Computed values

SiH₃F on Si-terminated HfSi(210) (b < c < a setting); rev-vdW-DF2; minimum adsorbate–surface Si–Hf distance: 2.80 angstrom; shortest adsorbate-surface Si-Si bond length: 2.87 angstrom; minimum adsorbate–surface H–Hf distance: 1.97 angstrom; F-Si bond length of the adsorbed species: 1.63 angstrom; r_max(Si–H), adsorbate-internal bonds: 1.64 angstrom